Calculated properties

[r2SCAN ΔSCF] 4H-silicon carbide, (Sc(Si) + Be(Si)) complex, 4H polytype, charge -1, on the Si site with 4 C at 1.88 to 1.89 Å, atom: Sc with 5 C at 2.10 to 2.91 Å, part of the defect (remark: such values missed their lab check, which had only other elements; HSE06 may give another structure): Sc 2p core-level binding energy shift relative to substitutional Sc on the Si site in charge state -1 = 0.76 eV, initial-state contribution to the Sc 2p core-level shift relative to substitutional Sc on the Si site in charge state -1 = 0.94 eV, Sc 2p XPS shift due to final-state effects (referenced to scandium substituting for silicon in the -1 charge state) = -0.18 eV
[PBEsol ΔSCF on r2SCAN geometries] monoclinic hafnia, (Sc(Hf) + S(O)) complex, charge +1, on the O site with 3 Hf at 2.04 to 2.14 Å, atom: Sc with 6 O at 2.02 to 2.29 Å and 1 S at 2.46 Å, part of the defect (remark: such values missed their lab check, which had only other elements): Sc 2p core-level binding energy shift relative to substitutional Sc on the Hf site in charge state -1 = 0.15 eV